DFT results

compound & symmetry & system & functional & remark & result \\
\hline
HgZnS2 & I-42d & - & Stillinger-Weber (force field) & - & volume 22.3 Å³ per atom \\
RbKO & F4̄3m, no. 216 & - & r2SCAN & - & median energy of the optical transitions 7.234 eV \\
6H-SiC & P63mc & - & PET-OMat-S (machine-learned potential) & - & lowest optical phonon at the zone centre (negative if imaginary) 140.3 cm⁻¹ \\
ordered Ba₀.₅Sr₀.₅CuGa & P3̄m1, no. 164 & in the BaSrPd₂Ga₂ lattice & WC & - & density of states within about 0.2 eV of the Fermi level 0.944 states/eV per atom \\
ordered Sn₀.₁₂₅Si₀.₃₇₅Ge₀.₅ & P3m1, no. 156 & - & CHGNet 0.3.0 (machine-learned potential) & without LO-TO splitting & highest zone-center phonon 297 cm⁻¹ \\
AgBS₂ & C2/m, no. 12 & - & PET-MAD-S 1.6 (machine-learned potential) & - & volume 18.4 Å³ per atom \\
Hf₃Ti₂In & Cmmm, no. 65 & under an applied pressure of 3 GPa & HSE06 & - & lowest optical phonon at the zone centre (negative if imaginary) 97.08 cm⁻¹ \\
ordered Ta₀.₂₅Nb₀.₇₅ & Cmcm, no. 63 & - & PBEsol & without LO-TO splitting & highest zone-center phonon 216 cm⁻¹ \\
Ni7Al & I4/mmm & -0.75% biaxial strain in the (100) plane & PBEsol & - & lowest optical phonon at the zone centre (negative if imaginary) 155.9 cm⁻¹ \\
Mg₄Te₇O & R3, no. 146 & - & SCAN & doubtful: it includes the strain energy of another functional's geometry & formation energy -0.78 eV per atom \\
Cs₂PdH₄ & P4₂/mnm, no. 136 & [001] axis strained by +3.6%, remaining dimensions unchanged & HSE06 & - & computed smallest direct gap 4.137 eV \\
ordered KAuSe₀.₇₅S₀.₂₅ & Pm, no. 6 & - & r2SCAN & - & mean electronic relative permittivity 4.119; long-wavelength refractive index (mean over directions) 2.030 \\
Zr₂MoAu & P4/mmm, no. 123 & - & HSEsol & - & lowest optical phonon at the zone centre (negative if imaginary) 95.23 cm⁻¹ \\
SnPb₃SSe₃ & Pmm2, no. 25 & - & r2SCAN & doubtful & electron effective mass 0.18 electron masses \\
Hf2ZnCd & P4/mmm & - & PBEsol & - & volume 18.7 Å³ per atom \\
L12 NbRh₃ & - & - & PBEsol & - & density of states within about 0.2 eV of the Fermi level 0.550 states/eV per atom; mean Fermi velocity 5.364 10⁵ m/s \\
SrCaLi & P4/nmm & - & HSE06 & doubtful & density of states within about 0.2 eV of the Fermi level 0.865 states/eV per atom \\
LuInV₂O₈ & I4̄m2, no. 119 & - & HISS & - & computed band gap 5.21 eV \\
NiBi2 & C2/m & +0.8% uniaxial strain along [001] & PET-OMat-S (machine-learned potential) & - & volume 24.3 Å³ per atom \\
zirconium disulfide (ZrS₂) & P6₃mc, no. 186 & in the VS₂ lattice & optB88-vdW & - & density of states within about 0.2 eV of the Fermi level 0.293 states/eV per atom \\
Cr₂InB₂ & Cmmm, no. 65 & +4.5% axial strain in the [010] direction & HSE06 & - & density of states within about 0.2 eV of the Fermi level 0.504 states/eV per atom; energy relative to the unstrained cell 12.91 meV/atom; uniaxial stress, positive in tension 7.946 GPa \\
In2AlSb3 & Cmc21 & - & r2SCAN & - & density 5.199 g/cm³; mean distance to the nearest neighbour 2.725 Å; lattice constant a 13.58 Å; lattice constant b 7.844 Å; lattice constant c 7.457 Å; mean distance from the Sb site to its first shell of neighbours 2.676 Å \\
NaAlSe2 & C2/c & +1.6% biaxial strain in the (001) plane & PBEsol & - & lowest optical phonon at the zone centre (negative if imaginary) 64.20 cm⁻¹ \\
GeSi₂ & P3̄m1, no. 164 & - & PBEsol & - & volume 20.8 Å³ per atom \\